C4H10N4O2 (P2_1/c) by rVV10 (remark: doubtful) -> hole eff. mass (directional harmonic avg.) 4.657 m₀
Li2AlGaSe4 (I-4) by PBEsol -> hole eff. mass (directional harmonic avg.) 0.490 m₀, Voigt–Reuss–Hill shear modulus 16.89 GPa, E_VRH 44.28 GPa, elastic stiffness constant C11 54.74 GPa, elastic stiffness constant C12 25.78 GPa
tantalum(V) nitride (Cmcm), [001]–[010] shear strain: +4.5% by r2SCAN (remark: doubtful) -> hole eff. mass (directional harmonic avg.) 0.574 m₀
C13H16Ru (P2_12_12_1), under 4 GPa pressure by HLE17 (remark: doubtful) -> hole eff. mass (directional harmonic avg.) 8.041 m₀
LiLuNiGe (F-43m), using the LiLuNiSi cell parameters by EV93 -> hole eff. mass (directional harmonic avg.) 0.296 m₀, largest on-site spin moment 0.000 μB
lead metastannate (P4mm) by LDA (remark: doubtful) -> hole eff. mass (directional harmonic avg.) 1.605 m₀
C3H9ClSn (P2_1/m) by r²SCAN+D3(BJ)-ATM (remark: doubtful) -> hole eff. mass (directional harmonic avg.) 3.230 m₀
CsIF (I4/mmm) by LDA -> hole eff. mass (directional harmonic avg.) 1.198 m₀
ZnMn2TiO6 (R3) by PBEsol -> hole eff. mass (directional harmonic avg.) 1.165 m₀, largest on-site spin moment 3.759 μB
K2HgSiTe4 (I-42m), +1.5% uniaxial strain parallel to [001] by r2SCAN (remark: doubtful) -> hole eff. mass (directional harmonic avg.) 0.793 m₀
Sr2Ca2Sb2S (I4/mmm), +4.5% shear strain between [001] and [110] by MS-PBEl -> hole eff. mass (directional harmonic avg.) 0.370 m₀, ΔE vs. the undeformed cell 4.037 meV atom⁻¹, shear stress τ 0.843 GPa
RbCdBiBr6 (P312) by r2SCAN (remark: doubtful: two programs disagree under PBEsol) -> hole eff. mass (directional harmonic avg.) 7.319 m₀